crystal, symmetry, theory, remark, result
Cd4ZnTe5, R3m, DFT (PBEsol), -, stiffness matrix element C13 28.78 GPa; stiffness matrix element C33 73.17 GPa; stiffness matrix element C44 13.35 GPa; Poisson's ratio ν_H in the Hill approximation 0.339; longitudinal wave speed c_L in a polycrystal 3.287 km s⁻¹; polycrystalline transverse sound velocity 1.621 km s⁻¹
ScCuMnGe2, I-4m2, r2SCAN meta-GGA, -, incompressibility 101 GPa
ZnMg3Ge2O8, "P-3m1, No. 164", rigid-ion Morse (force field), without LO-TO splitting, highest optical phonon frequency at Γ 880 cm-1
InAg2Au3, "P-6m2, No. 187", HSE12s, -, calculated band gap 0.0 eV
Ca3BN3, "P4/mmm, No. 123", PET-MAD-S 1.6 (machine-learned potential), -, "lattice thermal conductivity at 300 K, averaged over x, y and z 10.39 W/m·K; lattice thermal conductivity perpendicular to the c axis at 300 K 12.94 W/m·K; κ_L,c(300 K) 5.302 W/m·K; mean phonon thermal conductivity κ_ph at 300 K, excluding phonon-isotope scattering 10.68 W/m·K"
In2RbClBr2, "I4/mmm, No. 139", HSE06 hybrid DFT, -, average electron effective mass 0.40 m0
Cd6Se5S, "P31m, No. 157", r2SCAN meta-GGA, -, highest Γ-point phonon frequency of the simulation cell 261.8 cm-1; ΔH_mix relative to CdS (P63mc) and CdSe (P63mc) 1.754 meV/atom
Ga2AgNi2, "P-3m1, No. 164", PET-OMat-S (machine-learned potential), -, stiffness matrix element C44 21.22 GPa; Poisson's ratio ν_H in the Hill approximation 0.381; longitudinal wave speed c_L in a polycrystal 4.413 km s⁻¹; polycrystalline transverse sound velocity 1.932 km s⁻¹; elastic Debye temperature θ_D 263.4 K